Q: What does r2SCAN+rVV10 give for a freestanding HfO<sub>2</sub> membrane with (101) faces and 5 cation layers, derived from the polar oIII polymorph (Pca2_1) (bare slab, polar direction along c) (remark: not checked against measurements; it may have no barrier to the lower form; only metastable; the k-mesh can miss a band edge)?
A: The electron affinity (EA) based on the bulk conduction band edge, on the face with positive polarisation charge is 1.27 eV and the electron affinity from the bulk CBM at the negative polar surface is 2.47 eV.

Q: What does one-shot HSE06 on r2SCAN+rVV10 orbitals and geometries give for a freestanding Hf<sub>0.5</sub>Zr<sub>0.5</sub>O<sub>2</sub> membrane with (111) faces and 2 cation layers, derived from the polar oIII polymorph (Pca2_1) (P ∥ c, alt. Hf/Zr planes, 1×2 cell, 1 O²⁻ per 91 Å² relocated from (−) face to (+) face) (remark: not checked against measurements; it may have no barrier to the lower form; only metastable; the k-mesh can miss a band edge)?
A: The electron affinity (EA) based on the bulk conduction band edge, on the face with positive polarisation charge is 2.34 eV and the electron affinity from the bulk CBM at the negative polar surface is 1.92 eV.